DFT results

[r2SCAN+rVV10 with HSE06 band edges] orthorhombic Cs2P3 (001)/monoclinic Bi2Se3O10 (110) heterointerface (remark: this method missed its lab check): conduction band lineup (Cs2P3 measured from Bi2Se3O10) = -0.11 eV
[r2SCAN + SOC] tetragonal AuNi2Pt3 (P4/mmm): MAE/V = -4.35 MJ/m³, E_MCA = -1.2 meV per magnetic atom
[HSE06 + SOC] Cu2O3 (Fdd2): 900 K conductivity-to-relaxation-time ratio (undoped) = 0.0020 ×10¹⁸ per Ω m s
[DFT-HSE06] monoclinic S4Sn3Sr (Pm), substitutional In on the Sn site (In_{Sn}), site 1b at 0.72 0.5 0.24 (remark: further charges may be stable): trap level Et − Ev (+/-) = 0.15 eV, trap depth Ec − Et (+/-) = 0.93 eV
[DFT-r2SCAN] monoclinic AuBa2Pd2 (C2/m), 197Au Mössbauer spectrum: Mössbauer quadrupole splitting of gold = 3.23 mm/s, Vzz(Au) = 30.4 ×10²¹ V/m², ηQ(Au) = 0.09
[r2SCAN with HSE06 band edges] ZnO (F-43m), interstitial Zn, in the growth that favours it most (remark: further charges may be stable): defect formation energy E^f for a mid-gap Fermi level = 0.67 eV
[DFT-r2SCAN] Ir2VSi (P4/mmm), 193Ir Mössbauer spectrum: Mössbauer quadrupole splitting of iridium = -0.40 mm/s, Vzz(Ir) = -2.34 ×10²¹ V/m², ηQ(Ir) = 0.82
[r2SCAN+rVV10] trigonal BaBiGa (P3m1): density of states at the Fermi level with spin-orbit coupling = 0.012 per eV per atom
[DFT-r2SCAN] monoclinic FIrO2 (Cc): 50 K vibrational entropy = 4.0 J/(mol K)
[r2SCAN with HSE06 band edges] inverse spinel magnesium orthostannate (Imma), antisite Sn on the Mg sublattice (Sn_{Mg}), site 4c at 0.25 0.25 0.25, in the growth that favours it most (remark: further charges may be stable): defect formation energy E^f for a mid-gap Fermi level = -0.99 eV
[DFT-r2SCAN] AgAlGeS4 (I-4): Ag root mean square displacement (1D RMSD) at 0 K = 0.053 angstrom, Al root mean square displacement (1D RMSD) at 0 K = 0.053 angstrom, Ge root mean square displacement (1D RMSD) at 0 K = 0.043 angstrom, S root mean square displacement (1D RMSD) at 0 K = 0.054 angstrom
[r2SCAN+rVV10] monoclinic C8H16HgN6S2 (C2/c): Vzz(Hg) = -68.2 ×10²¹ V/m², ηQ(Hg) = 0.24, unsigned quadrupole coupling constant (QCC) of Hg = 638 MHz, maximum mercury nuclear quadrupole resonance (NQR) frequency = 322 MHz